Simulation summary

| formula | system | method | remark | solute trapping energy at the most stable trap site relative to an interstitial site in bulk Rh, negative if trapped [eV] |
|---|---|---|---|---|
| H at the Σ5 (001) twist grain boundary in fcc Rh | one solute atom per 0.72 nm² | PBEsol | the same calculation in r2SCAN missed its lab check | -0.26 |
| N at the coincidence interface of Rh(111) with N-terminated WC-type TaN(0001) | one impurity atom per 1.00 nm², near-coincidence match of 16:13 surface cells, in-plane rotation 13.9°, misfit accommodated by straining TaN 1.5% and 1.5% | RPBE | not checked against measurements; an idealized interface, with no sites tried inside the TaN | -0.40 |